First-principles data

hexagonal MgAlB4 [P6/mmm, #191] was studied in GGA-PBE, where its net magnetic moment equals 0.00 μB per atom.

Li2Mn3Fe2O10 [Cm] was studied in r2SCAN+U, where its net magnetic moment equals 0.18 μB per atom.

Within r²SCAN, triclinic Li8Sb2O8(O2) [P-1, #2] is found to have a net magnetic moment of 0.00 μB per atom.

Within r²SCAN, orthorhombic Na3POS3 [Cmc2_1, #36] is found to have a net magnetic moment of 0.00 μB per atom.